Simulation summary

Q: What does r2SCAN give for ordered MgIn<sub>0.75</sub>Al<sub>0.25</sub> (P4/mmm)?
A: The N(E) within ~0.4 eV of E<sub>F</sub> is 0.355 states/eV per atom.

Q: What does PBEsol give for GaTlLi<sub>2</sub>Se<sub>4</sub> (I-4)?
A: The calculated largest energy gap near the Fermi level is 1.305 eV and the calculated occupied-unoccupied gap is 1.305 eV.